Calculated properties

Within transition-state theory on r²SCAN+rVV10 (no better than guessing on published processes), the initial uptake of tetrakis(tert-butoxo)hafnium with no inhibitor on bare Cu(111) surface relative to amorphous Ta$_2$O$_5$ with 4.7 OH nm⁻² (precursor supplied at 10 Pa) (remark: this method missed its lab check on sticking probabilities; first steps on ideal surfaces, not a film's selectivity; one patch of a glass that a learned potential made; the slab has a lower form; this approach missed its lab check on selectivity; uptake on Ta2O5 may be too high) is found to have a log10 of the uptake rate on Cu(111) over that on Ta2O5 (150 °C) of 0.0 and a log10 of the uptake rate on Cu(111) over that on Ta2O5 (250 °C) of -1.0.